formula, case, functional, remark, result
monoclinic gallia, "interstitial O adjacent to Hf incorporated on the Ga sublattice, charge 0, spin 1/2, on the Ga site with 6 O at a mean 2.00 Å, about C1 symmetry, nucleus: Ga with 6 O at 1.86 to 2.19 Å, 3.34 Å from the atom with the most spin", HSE06, this charge is never the stable one, e²qQ/h for ⁶⁹Ga -25.4 MHz; η 0.29; Voronoi spin population of the atom -0.002 electrons; integrated s spin density inside the atomic PAW sphere -0.002 electrons; l = 1 component of the spin population in the atom's PAW sphere -0.002 electrons; d-projected spin magnetization within the atom's PAW sphere 0.001 electrons
wurtzite gallium mononitride, "Pt interstitial, charge +3, spin 1/2, about C1 symmetry, nucleus: Ga with 4 N at 1.93 to 1.98 Å, 4.32 Å from the atom with the most spin", DD-PBE0 on HSE06 geometries, this charge is never the stable one, e²qQ/h for ⁶⁹Ga 22.2 MHz; Voronoi spin population of the atom 0.027 electrons